## w-ZnO with 50% Mg on the cation sublattice, ordered as complete columns parallel to c, single-domain configuration, supercell of Zn<sub>24</sub>Mg<sub>24</sub>O<sub>48</sub>, σ<sub>ij</sub> = 0 for all components
HSE06 hybrid DFT results
remark: not checked against measurements
stiffness coefficient C11: 208 GPa
stiffness coefficient C12: 111 GPa
stiffness coefficient C13: 98 GPa
stiffness coefficient C33: 187 GPa
stiffness coefficient C44: 50 GPa

## cubic InP (space group F-43m), In-site Ti (Ti<sub>In</sub>), charge state +1
DFT (PBEsol) results
distance between Ti and its 4 nearest P neighbours: 2.40 Å
Ti–P bond-stretching force constant (4 nearest P neighbours): 6.7 eV/Å²

## amorphous In-Ga-Zn oxide (In:Ga:Zn = 2:2:1), O atom (bonded to 1 In and 2 Ga; 2.94 Å from the defect) at interstitial H (charge -1; as H on metal; nearest metals In at 1.8 Å, Ga at 2.7 Å, In at 2.9 Å, Ga at 3.3 Å and Ga at 3.7 Å)
HSE06 on r2SCAN geometries results
remark: such values missed their lab check; a learned potential made the glass; usually not the lowest form at this charge; includes a lasting rearrangement of the glass
¹⁷O quadrupolar coupling constant C_Q: 5.83 MHz

## initially clean W(110) after adsorption of 21.2 F atoms per nm², reaction 1/2 F2(g) → F(surface), cell area 0.85 nm²
rev-vdW-DF2//r2SCAN+rVV10 results
remark: r2SCAN+rVV10 missed its lab check; a rebuilt layer, which a real surface needn't reach
mean energy of reaction for building up this coverage from zero: -3.63 eV
avg. reaction energy, initial coverage 14.2 nm⁻², final coverage as stated: -3.19 eV

## Mg and Si co-doped wurtzite GaN (25% and 25% of cation sites, respectively), zero pressure, one Ga<sub>24</sub>Mg<sub>12</sub>Si<sub>12</sub>N<sub>48</sub> SQS
r2SCAN meta-GGA results
remark: not checked against measurements
electromechanical coupling coefficient k_t²: 3.3 %

## 4H-SiC, H–H defect pair (H<sub>i</sub>–H<sub>i</sub>), 4H polytype, charge -1, spin 1/2, about C1 symmetry, nucleus: Si with 4 C at 1.88 to 1.89 Å, 3.95 Å from the atom with the most spin
PBEsol on HSE06 geometries results
remark: this charge is never the stable one
N↑ − N↓ in the atom's Voronoi cell: 0.017 electrons

## β-Si<sub>3</sub>N<sub>4</sub>(0001) surface terminated with 6.0 NH<sub>2</sub> and 6.0 NH per nm², band of the N-H stretch of weakly hydrogen-bonded NH2 bonded to Si (one mode per cell) at the reacting site after the step N-HfCl3* + NH3 → N-HfCl2(NH2)* + HCl (earlier: HfCl4 binds at N-H and loses Cl as HCl), simulation cell of 1.5 nm²
rev-vdW-DF2 results
remark: the product may have lower forms
d<sub>avg</sub> of the bonds involved in the stretching mode: 1.031 Å

## gas-phase reaction CoCp(CO)(PF3) → CoCp(CO) + PF3
a collision-limit estimate on ωB97M(2)//PBE0-D3(BJ) results
remark: not checked against measurements; far from the other functionals
log10 of the upper limit to the high-pressure-limit rate constant (s⁻¹) at 200 °C: -13.0
log10 of the upper limit to the high-pressure-limit rate constant (s⁻¹) at 300 °C: -7.3
log10 of the upper limit to the high-pressure-limit rate constant (s⁻¹) at 400 °C: -3.3

## gas-phase dissociative electron attachment e⁻ + BH2(iPr) → BH(iPr) + H⁻
CCSD(T)//ωB97X-D3(BJ) results
remark: not checked against measurements
thermochemical onset at 0 K: 3.72 eV

## gaseous Ir(SiH3)(CO)4, name: tetracarbonyl(silyl)iridium
ωB97M-V//ωB97X-D3(BJ) results
contribution of carbon 2p atomic orbitals to the molecular orbital holding the excess electron in the relaxed anion: 43 %
contribution of oxygen 2p atomic orbitals to the molecular orbital holding the excess electron in the relaxed anion: 24 %
contribution of silicon 3p atomic orbitals to the molecular orbital holding the excess electron in the relaxed anion: 10 %
contribution of iridium 5d atomic orbitals to the molecular orbital holding the excess electron in the relaxed anion: 9 %
contribution of carbon 2s atomic orbitals to the molecular orbital holding the excess electron in the relaxed anion: 6 %
share of the attached electron's orbital in the relaxed anion not accounted for by the isolated atoms' occupied shells: 5 %

## unimolecular gas-phase decomposition of TaCl<sub>4</sub>(NSi<sub>2</sub>H<sub>6</sub>) to TaCl<sub>4</sub> + NSi<sub>2</sub>H<sub>6</sub>
ωB97M-V//ωB97X-D3(BJ) results
remark: not checked against measurements
bond dissociation energy at 0 K: 3.82 eV

## gas-phase dissociative electron attachment e⁻ + MgCl(OtBu) → Mg(OtBu)⁻ + Cl
r2SCAN-D4//ωB97X-D3(BJ) results
remark: not checked against measurements
thermochemical onset at 0 K: 3.58 eV

## aqueous [Sn(C2H3N3)(OH)(H2O)2]⁺, distorted seesaw, singlet, ligand bound by 1 ring N, protonated at ring N; ligand, in any protonation state: 1,2,4-triazole
B3LYP-D4/C-PCM with no outer waters results
maximum harmonic vibrational wavenumber: 3820 cm-1

## otherwise H-covered Si(001)-2×1, with its top three layers of Ge, reaction Cl* + H* → HCl(g) (recombinative desorption) at neighbouring atoms of two dimers in one row (Ge-Cl and Ge-H), surface supercell of 2.36 nm²
rev-vdW-DF2//r2SCAN+rVV10 results
remark: r2SCAN+rVV10 missed its lab check on barriers; the saddle may be that of another motion
forward activation energy: 1.72 eV
reverse activation barrier measured from the adsorbed final state: 0.12 eV
effective energy barrier including the desorption step (largest climb from any state to any later state): 1.93 eV

## gas-phase reaction RhCp(CO)(OH2) → RhCp(CO) + H2O
r2SCAN-D4//PBE0-D3(BJ) results
remark: not checked against measurements; the program warned about an electronic state; a ground state's spin is unsure
ΔH<sub>diss</sub>(298 K) of the bond: 77.4 kJ mol⁻¹

## NH<sub>2</sub>/OH/NH-terminated a-Si<sub>2</sub>N<sub>2</sub>O (1.7, 3.4 and 3.4 groups/nm², respectively), etch step (*NH)(*O)SiF2 + HF(g) + HF(g) → (*O)SiF3···*NH2 + HF(g) (HF adding across the Si-N back bond, with a second HF as the proton's relay; once the site has reacted with 1 HF), before the step, the reacting Si has bonded neighbors F at 1.58 and 1.60 Å, O at 1.62 Å and N at 1.68 Å, simulation cell area 1.18 nm²
HSE06-D3(BJ)//r2SCAN+rVV10 results
remark: one patch of a glass that a learned potential made; one site of one small amorphous model; the surface is metastable, as it has a lower form
theoretical initial thin-slab band gap including surface states: 5.13 eV
vacuum-aligned HOMO level of the starting slab: -6.18 eV
lowest unoccupied level of the slab relative to the vacuum level before reaction: -1.05 eV
theoretical thin-slab band gap including surface states at the transition state: 5.24 eV